Computed values

a-InGaZnO4 obtained at a quenching rate of 270 K ps⁻¹, Zn atom (bonded to 4 O; 2.74 Å from the defect) at an O vacancy (charge +2; the missing O was bonded to 1 In, 1 Ga and 2 Zn; nearest metals Ga at 2.2 Å, In at 2.4 Å, Zn at 2.7 Å, Zn at 2.9 Å and Ga at 3.3 Å) by r²SCAN (remark: such values missed their lab check; a learned potential made the glass) -> quadrupole coupling C_Q of ⁶⁷Zn -30.3 MHz, field-gradient asymmetry η 0.81